First-principles data

| crystal | space group | system | method | remark | mean electron mass [electron masses] | measured |
|---|---|---|---|---|---|---|
| C8H12N4 | P-1 | +2.4% uniaxial strain along [001] | rVV10 | doubtful | 4.01 | - |
| ZrICl | No. 2 | - | DFT (LDA) | - | 0.80 | - |
| Pb2BaTe3 | No. 164 | biaxially strained by +0.5% in the (0001) plane | GLLB-SC | - | 0.22 | - |
| C6HCl2N3O6 | No. 5 | - | r²SCAN+rVV10 | doubtful | 6.50 | - |
| C6H16O4P2 | P-1 | at 2 GPa | rVV10 | - | 1.02 | - |
| MgSr2BaSb2O | No. 107 | - | DFT-PBEsol | - | 0.12 | - |
| LiH3NI | No. 4 | - | HSE06+D3 | - | 0.39 | - |
| C4Cl3CoO4Si | No. 146 | uniaxially strained by -1.5% along [11-20] | r²SCAN+D3(BJ) | - | 6.56 | - |
| GaLuB2O6 | No. 148 | - | TASK | - | 0.71 | - |
| CuPS3 | No. 136 | P = 2 GPa | DFT (LDA) | doubtful: the result may have an error that comes from the set-up or the analysis | 6.15 | - |
| PbBi2HfO6 | R3 | - | DFT-r2SCAN | - | 0.84 | - |
| GaLaSrO4 | No. 107 | at the lattice parameters of SrLaAlO4 | DFT-r2SCAN | - | 0.64 | - |
| alpha-PbO | P4/nmm | +2.25% shear strain between [100] and [001] | TASK | - | 0.36 | - |
| Zn3HgBe3Se7 | No. 160 | - | DFT-r2SCAN | - | 0.18 | - |
| CBrN | Imm2 | - | rVV10 | - | 0.70 | - |
| Bi2Si3O9 | No. 176 | - | HLE17 | - | 0.92 | - |
| ordered Cd0.8Hg0.2Se | No. 82 | - | DFT-HSE06 | - | 0.09 | - |
| ZrHfSeS5 | No. 6 | - | r²SCAN+rVV10 | doubtful | 0.68 | - |
| C13H11Br2N2Sb | Cm | - | DFT-HSE06 | - | 3.16 | - |
| 4H-SiC | No. 186 | applied [1-100]–[0001] shear of +3.6% | DFT (LDA) | - | 0.35 | unstrained SiC (4H, P63mc): electron mass = 0.36 m_e (conductivity) |
| Zr3TeSeS4 | - | two-dimensional crystal | rSCAN | doubtful | 0.50 | - |
| BiInAg2I6 | No. 146 | at the lattice parameters of K2InBiI6 | DFT-HSE06 | - | 0.49 | - |
| SnMgPSb | No. 24 | - | DFT-HSE06 | - | 0.12 | - |
| CaGa2Se2Te2 | Cccm | +1.2% biaxial strain in the (001) plane | DFT-PBEsol | - | 0.32 | - |